Crystal & Symmetry & Functional & Exfoliation energy normalised by in-plane area [meV/Å^2] \\
\hline
GaS & R-3m, rhombohedral & r2SCAN+D4 & 15.5 \\
GeTe2 & P21/c & r2SCAN+rVV10 & 17.4 \\
FeTaSe$_3$ & P2$_1$/m, monoclinic & r2SCAN+rVV10 & 20.6 \\
GeS$_2$ & P4$_2$/nmc, tetragonal & r2SCAN+D4 & 15.8 \\